First-principles data

At the DFT (r2SCAN) level, antiperovskite AlSc3C shows a bulk modulus of 106 GPa.

At the MACE-MPA-0 (machine-learned potential) level, Cu9Au2Al [P-3m1] shows a ΔH_f of -0.07 eV per atom.